DFT results

According to PBEsol, TiSi₂C₃ (space group I4̄m2) has an orientationally averaged effective hole mass (harmonic average) of 0.710 m_0, a shear modulus (VRH average) of 81.54 GPa, a Young's modulus (Voigt–Reuss–Hill average) of 215.4 GPa, an elastic stiffness c11 of 406.9 GPa and an elastic stiffness c12 of 50.52 GPa.

According to PBEsol, BaSrCa2O2S2 (space group P3m1) has an atomic volume of 23.9 Å^3/atom.

According to r2SCAN, CaCdYZn (space group P4mm) (on the lattice of CaMgYZn) has a mean nearest-neighbor separation of 3.186 Å and a mean bond length between the Cd site and its 14 nearest neighbours of 3.533 Å.

At the HSE06 level, BeCdSi2As4 (space group I-4) shows a computed direct band gap of 1.844 eV.

According to optB88-vdW, cobalt monoboride (space group Cmcm) (+3.38% shear strain between [010] and [100]) has an average DOS within approximately ±0.2 eV of the Fermi level of 0.371 states/eV per atom, a mean Fermi speed of 3.068 10⁵ m/s, an energy relative to the unstrained structure of 4.045 meV atom⁻¹ and a shear stress τ of 4.915 GPa.

At the r2SCAN level, BaCaW₂O₈ (space group I4̄m2) shows a lowest ω_opt(Γ) (< 0 if imaginary) of -31.32 cm⁻¹.

According to optPBE-vdW, TeSe₂ (space group C2) (+1.6% uniaxial strain along [010]) (remark: doubtful: it relaxed to a cell whose proportions differ from the given one's by over 8%) has an atomic volume of 30.2 Å^3/atom.

At the r2SCAN level, MgLuAlO₄ (space group Imma) (+2% uniaxial strain along [010], other dimensions held) shows a lowest ω_opt(Γ) (< 0 if imaginary) of 75.51 cm⁻¹, an average ε∞ of 3.347 and a long-wavelength index of refraction (isotropic average) of 1.829.

At the HSE06 level, Ca₃Mg₂Al (space group P4/mmm) shows an average DOS within approximately ±0.2 eV of the Fermi level of 0.558 states/eV per atom.

At the SevenNet-0+D3(BJ) (machine-learned potential) level, CaZrO3 (space group R3c) shows a lowest ω_opt(Γ) (< 0 if imaginary) of 170.8 cm⁻¹.

At the PET-OMat-S (machine-learned potential) level, Al₂ScSn (space group P4/mmm) shows a shear modulus (VRH average) of 29.92 GPa, a Young's modulus (Voigt–Reuss–Hill average) of 78.82 GPa, an elastic stiffness c11 of 110.7 GPa, an elastic stiffness c12 of 56.39 GPa, an elastic stiffness c13 of 55.20 GPa and an elastic stiffness c33 of 94.80 GPa.

At the r2SCAN level, Cs₂Y₂MgZnSe₆ (space group Amm2) shows a cell parameter a of 11.09 Å, a unit-cell edge length b of 4.205 Å, a c of 16.07 Å, a volumetric mass density of 4.464 g/cc and a mean nearest-neighbor separation of 2.754 Å.